DFT results

Q: What does DFT (LDA) give for ZnGa2Se2Te2 [P1]?
A: The formation enthalpy is -0.48 eV atom⁻¹.